At the DFT-r2SCAN level, InN (F-43m) (+1.6% biaxial strain in the (001) plane) shows a lowest optical phonon frequency at Γ (imaginary shown as negative) of 438.7 cm⁻¹.
According to MACE-MPA-0 (machine-learned potential), NaSbTi$_{2}$O$_{6}$ (C2/m) has a lowest optical phonon frequency at Γ (imaginary shown as negative) of -155.2 cm⁻¹.
According to DFT-r2SCAN, CsZnTlF$_{4}$ (I4mm) has a lowest optical phonon frequency at Γ (imaginary shown as negative) of 36.41 cm⁻¹, a mean high-frequency relative permittivity of 2.776, a polarization-averaged long-wavelength refractive index of 1.666 and an optical anisotropy Δn (n$_{e}$ − n$_{o}$) of -0.039.
At the PET-OMAD-S (machine-learned potential) level, Sc$_{2}$SnN$_{3}$ (Immm) shows a lowest optical phonon frequency at Γ (imaginary shown as negative) of 74.38 cm⁻¹.
According to DFT-PBEsol, KInO$_{2}$ (P$\bar{3}$m1) has a lowest optical phonon frequency at Γ (imaginary shown as negative) of 76.38 cm⁻¹, a mean high-frequency relative permittivity of 3.892, a mean κ$_{lat}$ (T = 300 K) of 10.40 W m-1 K-1, a lattice thermal conductivity perpendicular to the c axis at room temperature of 12.26 W m-1 K-1, a lattice thermal conductivity parallel to c (300 K) of 6.686 W m-1 K-1 and a κ$_{l}$,avg (300 K, no isotope scattering) of 10.45 W m-1 K-1.
At the r2SCAN+D3(BJ) level, Rb$_{2}$CaZnF$_{6}$ (Fm$\bar{3}$m) shows a lowest optical phonon frequency at Γ (imaginary shown as negative) of 73.75 cm⁻¹, a mean high-frequency relative permittivity of 2.222, a polarization-averaged long-wavelength refractive index of 1.491 and an optical anisotropy Δn (n$_{e}$ − n$_{o}$) of 0.000.
According to MACE-MPA-0 (machine-learned potential), Ir$_{2}$RhAl$_{3}$ (Cmmm) has a lowest optical phonon frequency at Γ (imaginary shown as negative) of 101.5 cm⁻¹.
According to DFT-PBEsol, Sr2HfS4 (Pbam) has a lowest optical phonon frequency at Γ (imaginary shown as negative) of 20.90 cm⁻¹.
At the BEEF-vdW level, B19 MoRh (Pmma) shows a lowest optical phonon frequency at Γ (imaginary shown as negative) of 62.13 cm⁻¹.
At the DFT-PBEsol level, CaCo$_{2}$SiSb (I4mm) (+2.4% biaxial strain in the (001) plane, other dimensions held) shows a lowest optical phonon frequency at Γ (imaginary shown as negative) of 134.7 cm⁻¹.
At the DFT-r2SCAN level, La$_{2}$HfO$_{5}$ (Cmcm) shows a lowest optical phonon frequency at Γ (imaginary shown as negative) of 53.27 cm⁻¹, a mean κ$_{lat}$ (T = 300 K) of 5.381 W m-1 K-1 and a κ$_{l}$,avg (300 K, no isotope scattering) of 5.386 W m-1 K-1.
According to r2SCAN+D3(BJ), antimony(III) phosphate (Cmcm) has a lowest optical phonon frequency at Γ (imaginary shown as negative) of -41.20 cm⁻¹, a mean high-frequency relative permittivity of 3.739 and a polarization-averaged long-wavelength refractive index of 1.934.